First-principles data

## hexagonal Ir₂Y in P6₃/mmc, tantalum substituting for yttrium, 8.33% Ta
TM results
density of electronic states g(E) within roughly 0.4 eV on either side of the Fermi level: 0.676 states/eV per atom

## hexagonal Pt₂YbB in P6₂22, neutral boron vacancy, 36-atom cell, from the pure elements
r2SCAN+SOC results
remark: doubtful: it includes the strain energy of another functional's geometry
E_f: 1.94 eV